Computed values

r2SCAN+rVV10 run on LiSbSeS (Cc) finished: bulk modulus = 27 GPa
r²SCAN run on Ba3SiTeSe4 (P4/ncc) finished: volume = 32.8 Å³/atom
r2SCAN+rVV10 run on AgBa4NaAs2Te2 (Pmmn), V_{Te}× center, Te-rich finished: defect formation energy = 4.37 eV
r²SCAN run on WTi20Sc6C26 (Imm2) finished: energy of formation = -0.85 eV/atom